First-principles data

La10In3Sb3 (P-62m), In_La^{0} (14-fold site), 32-atom cell, chemical potentials of the pure elements; DFT-PBEsol; defect formation energy 0.55 eV
TaPtSe2Te2 (P-3m1); rVV10; density of states within about 0.4 eV of the Fermi energy 0.426 states/eV per atom
NbMnPt14 (P4/mmm), V_Pt^{0} (site 2 of 5), simulation box of 32 atoms; DFT-r2SCAN; density of states within about 0.4 eV of the Fermi energy 0.981 states/eV per atom; near-EF spin polarization 5.97 %; largest on-site spin moment 4.148 μ_B
MgCu5 (110) surface (C2/m), d_slab = 10.0 Å; MS0; density of states within about 0.2 eV of the Fermi energy 0.343 states/eV per atom
PtSnTa2Se8 (P3m1), V_Ta^{0} (site 2 of 2), simulation box of 36 atoms; DFT (LDA); density of states within about 0.4 eV of the Fermi energy 0.347 states/eV per atom
Sr3Au2Rh2Ge4 (C2/m), Ir_Rh, on 1 of 6 sublattice sites; TM; density of states within about 0.4 eV of the Fermi energy 0.454 states/eV per atom
Zr3GaN2 (P63/mmc), Pb_Ga, on 1 of 6 sublattice sites; vdW-DF3-opt2; density of states within about 0.4 eV of the Fermi energy 0.436 states/eV per atom
chalcopyrite zinc silicon phosphide (I-42d), Sb_Zn, on 1 of 10 sublattice sites; r²SCAN+rVV10 (remark: doubtful); net spin magnetisation per cell 0.407 μ_B; largest on-site spin moment 0.048 μ_B
AuSb2F12 (P-1), V_F^{0} (site 6 of 6), 30-atom cell, chemical potentials of the pure elements; HSE06+D3(BJ) (remark: doubtful: it includes the strain energy of another functional's geometry); defect formation energy 2.29 eV
Sc3Cu2Al7 (C2/m), Sn substituting for Al (6-fold site), 1 in 21; optB86b-vdW; density of states within about 0.4 eV of the Fermi energy 0.403 states/eV per atom
MoSi (P4/nmm), V_Mo^{0}, Mo-rich case, periodic cell with 32 atoms; DFT-PBEsol; defect formation energy 3.50 eV
MnCuGa (11-20) surface (P-6m2), d_slab = 6.1 Å; DFT-HSE06 (remark: doubtful: it includes the strain energy of another functional's geometry); surface energy per unit area 1.13 J/m2
Ba4PoI4 (C2/m), Te_I (5-fold site), on 1 of 12 sublattice sites; DFT-r2SCAN; ΔE_sub -0.72 eV
La4Ag3Cu (110) surface (P4/mmm), d_slab = 13.1 Å; DFT-r2SCAN; surface energy per unit area 0.81 J/m2
Ti2PtNiAl2 (P-6m2); DFT-r2SCAN; a-axis length 4.339 angstrom; c-axis length 5.361 angstrom; ρ_calc 7.664 g cm⁻³; nearest-neighbor distance averaged over all atoms 2.545 angstrom; separation of the closest pair of atoms 2.505 angstrom
WMo3S4Se4 (P-6m2), V_Se^{0} (next to 3 Mo), simulation box of 36 atoms; rev-vdW-DF2; calculated E_gap (HOMO-LUMO) 0.050 eV
Cd3S2Se (010) surface (Fdd2), d_slab = 18.8 Å; SevenNet-l3i5 (machine-learned potential); surface energy per unit area 0.31 J/m2
Cr3C2 (chrome carbide) (R-3c), substitutional vanadium impurity at the Cr site, on 1 of 24 sublattice sites; DFT-PBEsol; density of states within about 0.4 eV of the Fermi energy 1.019 states/eV per atom
Hf4TaN4 (100) surface (I4/m), d_slab = 14.0 Å; DFT-r2SCAN; nearest-neighbor distance averaged over all atoms 2.159 angstrom; geometric slab thickness excluding atomic radii 13.35 angstrom; separation of the closest pair of atoms 2.067 angstrom
Ti5Mo3 (P4/mmm); DFT-PBEsol (remark: without LO-TO splitting); ω_max(Γ) 276 cm^-1
Rb2GeClI2Br (Immm); DFT-r2SCAN; mean I NN distance 3.019 angstrom
WMo3Ru12 (P-6m2), neutral Ru vacancy (next to 3 Mo, 8 Ru and 1 W), 48-atom cell, from the pure elements; DFT-PBEsol; defect formation energy 2.96 eV
Hf5TaFe4 (P4/mmm); DFT-PBEsol; formation energy per atom -0.24 eV per atom
LuNiAl2 (001) surface (Cmcm), d_slab = 13.5 Å; DFT-HSE06 (remark: doubtful: it includes the strain energy of another functional's geometry); surface energy per unit area 1.97 J/m2